Computed values

With DFT (r2SCAN), we obtain for Ni3C [Pnma] a Ni-3d N(EF) per eV per Ni atom of 0.61 and a C-2p N(EF) per eV per C atom of 0.24.